Computed values

compound & symmetry & case & functional & remark & conduction band minimum below the vacuum level [eV] \\
\hline
Ge3S2I2 & C2/m & sheet, 1 layer & HISS+SOC & - & 3.96 \\
cubic Cs2NaCrF6 (110) & #225 & slab thickness = 12.2 Å & r2SCAN meta-GGA & - & 2.23 \\
cubic ordered RbMg0.5Cd0.5F3 (110) & #225 & slab thickness = 11.9 Å & HSE06 hybrid DFT & - & 3.34 \\
KScS2 & R-3m & (11-20) surface, 5.7 Å film & DFT (PBEsol) & - & 2.92 \\
cubic RbNa2Bi (110) & #225 & slab thickness = 16.9 Å & HSE06 hybrid DFT & - & 2.60 \\
CaBiS2Br & C2/m & (010) surface, 4.0 Å film & HSE12 & - & 3.25 \\
Hf2PtSe4Te2 & - & atomically thin sheet & MS-B86bl & doubtful & 4.43 \\
monoclinic RhSbS3 & #11 & atomically thin sheet, layer count 1 & HSE06+D3(BJ) & - & 4.46 \\
tetragonal La2PdO2 (101) & #139 & slab thickness = 11.3 Å & HSE06 hybrid DFT & - & 1.97 \\
wolframite-type scandium niobate (010) & - & slab thickness = 17.0 Å & mBEEF & - & 3.38 \\
hexagonal NaGeP (11-20) & #186 & slab thickness = 7.2 Å & DFT-LDA & - & 3.31 \\
orthorhombic NaCuZrTe3 (001) & #62 & slab thickness = 5.4 Å & HISS & - & 3.88 \\